Calculated properties

According to HSE06 + Boltzmann transport with a constant relaxation time, body-centered cubic thallium (at the r2SCAN equilibrium geometry) (remark: the same calculation in r2SCAN missed its lab check on Hall coefficients for a constant mean free path; the lattice has imaginary phonons at 295 K in one or more functionals) has an ordinary RH at 295 K (low-field limit, negative if electron-like) of -0.715 ×10⁻¹⁰ m³/C. According to rev-vdW-DF2, an ordered monolayer of the thiol C12H10S (R-SH → RS* + H*, R = biphenyl-4-yl, H* on a surface anion) on adsorbate-free α-Al₂O₃(0001) (3.41 molecules per square nanometre, with 2 in the computational cell) (remark: not checked against measurements) has a ΔE_rxn per molecule (vs uncoated surface + gas, negative if favourable) of -1.96 eV and an area-normalized reaction energy with respect to the uncoated substrate and the vapor (negative values favorable) of -6.7 eV/nm². According to r2SCAN, B on Si's site next to interstitial H in Si2N2O (space group Cmc21) (charge 0, C1 symmetry, local vibrational mode: the 2nd highest of 2, in a phonon gap) has a fraction of the mode's kinetic energy on one O atom 0.96 Å from the defect H atom of 0.37, a fractional contribution of the defect's hydrogen atom to the kinetic energy of the mode of 0.22, a kinetic energy fraction of the mode localized on a Si atom near the defect of 0.16, a fraction of the mode's kinetic energy on an N atom 1.49 Å from the defect's B (larger fraction of 2 such atoms) of 0.05, a mode kinetic energy fraction on N at 1.49 Å from the defect B atom (lower value of 2 such neighbors) of 0.02 and a fraction of the mode's kinetic energy on one N atom 1.48 Å from the defect B atom of 0.02. According to optB88-vdW//rev-vdW-DF2, the reaction Ru(EtCp)2* + H* → Ru(EtCp)* + EtCpH* on Ru(10-15) (EtCpH: 1-ethylcyclopentadiene) (remark: this method puts whole depositions too far uphill) has an energy of reaction with all species adsorbed separately of -2.13 eV.